First-principles data

crystal; case; theory; remark; result
amorphous Si2N2O with 1.7 NH2, 3.4 OH and 3.4 NH per nm²; reaction NH2* + H2S → SH* + NH3 (surface group's replacement), 1.18 nm² cell; HSE06-D3(BJ)//r2SCAN+rVV10; "its edge-sharing tetrahedra may be unusually reactive; one patch of a glass that a learned potential made"; "calculated gap between the highest occupied and lowest unoccupied levels of the reacted thin slab (surface states included, any gaseous product removed) 5.26 eV; position of the slab's highest filled level on the vacuum scale following the reaction and release of any volatile product -6.53 eV; slab LUMO energy relative to vacuum after the reaction step (any gaseous product removed) -1.27 eV"
α-cristobalite SiO2(101) slab with 4.9 single Si–OH groups per square nanometer of surface; "reaction O-SiH3* + MeOH → O-SiH2(OMe)* + H2 (co-reactant's ligand exchange; following O-H* + SiH3(NiPr2) → O-SiH3* + HNiPr2; the grafted Si is bonded to one O of the surface), 1.63 nm² cell"; HSE06-D3(BJ)//r2SCAN+rVV10; -; "calculated band gap of the thin slab before the reaction step (surface states included) 7.51 eV; energy of the slab's highest occupied state with respect to vacuum prior to reaction -8.85 eV; lowest unoccupied energy level of the starting slab with respect to vacuum -1.34 eV; calculated electronic gap of the thin slab model with its surface states in the TS structure 6.00 eV; calculated gap between the highest occupied and lowest unoccupied levels of the reacted thin slab (surface states included, any gaseous product removed) 7.23 eV; position of the slab's highest filled level on the vacuum scale following the reaction and release of any volatile product -8.30 eV"